First-principles data

AsP3 (space group P-1) by PBEsol (remark: doubtful: it includes the strain energy of another functional's geometry) → energy of mixing from P and As in the Cmce structure 23.88 meV/atom
As5P3 (space group P1) by HSE06+D3(BJ) (remark: doubtful: it includes the strain energy of another functional's geometry) → energy of mixing from P and As in the Cmce structure 41.23 meV/atom